Simulation summary

Pd2AgZn (space group Fm-3m), at 4 GPa / HISS / volume 14.8 Å³ per atom
Ga$_2$AlAsSe$_2$S (space group Cm) / HSE06 hybrid DFT / E$_{form}$ -0.75 eV atom⁻¹